With DFT-r2SCAN, we obtain for AgBaFSe [P4/nmm] (+2% [100] uniaxial strain) an energy relative to the unstrained cell of 1.923 meV/atom and a uniaxial stress, positive in tension of 1.369 GPa. With SCAN, we obtain for Si7C [Pmm2] (-1.2% uniaxial strain along [010]) an energy relative to the unstrained cell of 1.740 meV/atom and a uniaxial stress, positive in tension of -2.682 GPa. With DFT-PBEsol, we obtain for CaSn2 [P-3m1] (uniaxially strained by +4.5% along [11-20], zero transverse strain) (remark: doubtful) an energy relative to the unstrained cell of 11.34 meV/atom. Calculations on zinc-blende SeZn (+4.5% [110] uniaxial strain) with PET-OMat-S+D3(BJ) (machine-learned potential) yield an energy relative to the unstrained cell of 9.973 meV/atom and a uniaxial stress, positive in tension of 3.116 GPa. Calculations on Pb3S4Se2Sn3 [P3m1] (uniaxially strained by +2% along [0001], zero transverse strain) with DFT-PBEsol yield an energy relative to the unstrained cell of 2.527 meV/atom and a uniaxial stress, positive in tension of 1.559 GPa. With DFT-r2SCAN, we obtain for BiGaF6 [R-3] (+1% biaxial strain in the (11-20) plane, other dimensions held) (remark: doubtful: it relaxed to a cell whose proportions differ from the given one's by over 8%) an energy relative to the unstrained cell of 0.612 meV/atom and a mean in-plane stress, positive in tension of 0.685 GPa. With PET-MAD-S 1.6 (machine-learned potential), we obtain for AlAs2Ga3P2 [R3m] (ε_biax = +3% in the (11-20) plane, all other strains zero) an energy relative to the unstrained cell of 20.05 meV/atom and a mean in-plane stress, positive in tension of 4.677 GPa. With BEEF-vdW, we obtain for ordered Mg0.5Cd0.5S [P3m1] (-2% [1-100] uniaxial strain) an energy relative to the unstrained cell of 1.668 meV/atom and a uniaxial stress, positive in tension of -0.988 GPa. Calculations on Al2NP [Cm] (-1% uniaxial strain along [100]) with DFT-PBEsol yield an energy relative to the unstrained cell of 0.954 meV/atom and a uniaxial stress, positive in tension of -2.058 GPa. With r²SCAN+rVV10, we obtain for AgLaMo2O8 [I-4] (under biaxial strain of -1.5% in the (001) plane) an energy relative to the unstrained cell of 3.089 meV/atom and a mean in-plane stress, positive in tension of -2.462 GPa. Calculations on La2O6SnSr [R-3] (-1.5% [11-20] uniaxial strain) with DFT-PBEsol yield an energy relative to the unstrained cell of 1.595 meV/atom and a uniaxial stress, positive in tension of -2.167 GPa. With DFT (LDA), we obtain for Cd4MgSe5TeZn [Cm] (under biaxial strain of -2% in the (001) plane) an energy relative to the unstrained cell of 4.827 meV/atom and a mean in-plane stress, positive in tension of -1.449 GPa.